Q: What does anisotropic Eliashberg theory in PBEsol give for Li3Al [Fm-3m, no. 225]?
A: The anisotropic Eliashberg T_c is 1.6 K.

Task: estimate the anisotropic Eliashberg theory in PBEsol result for LiPdBi [F-43m, no. 216].
Answer: anisotropic Eliashberg T_c 0.9 K

Q: What does anisotropic Eliashberg theory in PBEsol give for SrBeGe [P6_3/mmc, no. 194]?
A: The anisotropic Eliashberg T_c is 0.1 K.

Q: What does anisotropic Eliashberg theory in PBEsol give for AgSe2 [Pnnm, no. 58]?
A: The anisotropic Eliashberg T_c is 1.6 K.

Task: estimate the anisotropic Eliashberg theory in PBEsol result for TiTe [P4/nmm, no. 129].
Answer: anisotropic Eliashberg T_c 0.9 K

Q: What does anisotropic Eliashberg theory in PBEsol give for Ac2Hg2InGa5 [P-4m2, no. 115]?
A: The anisotropic Eliashberg T_c is 0.0 K.

Q: What does anisotropic Eliashberg theory in PBEsol give for ZrTcSi [P-62m]?
A: The anisotropic Eliashberg T_c is 0.0 K.

Q: What does anisotropic Eliashberg theory in PBEsol give for Hf3PdH2 [Pmmm, no. 47]?
A: The anisotropic Eliashberg T_c is 3.7 K.

Q: What does anisotropic Eliashberg theory in PBEsol give for SrPt3P [I4mm, no. 107]?
A: The anisotropic Eliashberg T_c is 4.2 K.
In experiments on SrPt3P (antiperovskite-based tetragonal, P4/nmm), the superconducting temperature is 8.4 K.

Task: estimate the anisotropic Eliashberg theory in PBEsol result for La2N [I4_1/amd, no. 141].
Answer: anisotropic Eliashberg T_c 5.1 K

Task: estimate the anisotropic Eliashberg theory in PBEsol result for Ba2Zn [I4/mmm, no. 139].
Answer: anisotropic Eliashberg T_c 1.1 K

Task: estimate the anisotropic Eliashberg theory in PBEsol result for TaBeB [P-6m2, no. 187].
Answer: anisotropic Eliashberg T_c 0.0 K

Task: estimate the anisotropic Eliashberg theory in PBEsol result for A15 Mo3Al [Pm-3n, no. 223].
Answer: anisotropic Eliashberg T_c 0.0 K
As measured, Mo3Al (Pm-3n) has a superconducting temperature of 0.58 K.

Q: What does anisotropic Eliashberg theory in PBEsol give for ThBiSb [P4/nmm]?
A: The anisotropic Eliashberg T_c is 0.0 K.

Q: What does anisotropic Eliashberg theory in PBEsol give for NaCaAu4 [F-43m, no. 216]?
A: The anisotropic Eliashberg T_c is 0.0 K.

Q: What does anisotropic Eliashberg theory in PBEsol give for LiLa2Pb [Fm-3m, no. 225]?
A: The anisotropic Eliashberg T_c is 0.2 K.

Task: estimate the anisotropic Eliashberg theory in PBEsol result for TlInBi [P6_3/mmc, no. 194].
Answer: anisotropic Eliashberg T_c 4.1 K

Q: What does anisotropic Eliashberg theory in PBEsol give for BaNi2Si [Pmmn, no. 59]?
A: The anisotropic Eliashberg T_c is 0.0 K.

Q: What does anisotropic Eliashberg theory in PBEsol give for LiScSiAs [P4/nmm, no. 129]?
A: The anisotropic Eliashberg T_c is 5.4 K.

Task: estimate the anisotropic Eliashberg theory in PBEsol result for LaAl4 [I4/mmm, no. 139].
Answer: anisotropic Eliashberg T_c 0.7 K

Q: What does anisotropic Eliashberg theory in PBEsol give for TiPd2Pt [I4/mmm]?
A: The anisotropic Eliashberg T_c is 0.0 K.

Q: What does anisotropic Eliashberg theory in PBEsol give for BaAg2Tl [Pmma, no. 51]?
A: The anisotropic Eliashberg T_c is 0.6 K.

Q: What does anisotropic Eliashberg theory in PBEsol give for SrTl3 [P6_3/mmc, no. 194]?
A: The anisotropic Eliashberg T_c is 2.8 K.

Q: What does anisotropic Eliashberg theory in PBEsol give for RbBiO3 [Pm-3m, no. 221]?
A: The anisotropic Eliashberg T_c is 13.6 K.